First-principles data

rhombohedral SrAlGeO3(BO3) (R-3) | r²SCAN | formation energy -2.73 eV/atom
orthorhombic TaNbPo4Te2 (Amm2) | r2SCAN+rVV10 | formation energy -0.23 eV/atom
RaSnF6 (R-3) | r²SCAN | formation energy -3.35 eV/atom
rhombohedral ZnTcO3 (R3c) | r²SCAN | formation energy -1.61 eV/atom
tetragonal CuBO2 (I-4m2) | r2SCAN+U | formation energy -1.75 eV/atom
monoclinic ZnGaAlGeN4 (Pc) | HSE06 | formation energy -0.65 eV/atom
Tl4SnTe2Se (I4/mcm) | r2SCAN+rVV10 | formation energy -0.34 eV/atom
orthorhombic LiTiO2 (Pmc21) | r²SCAN | formation energy -2.84 eV/atom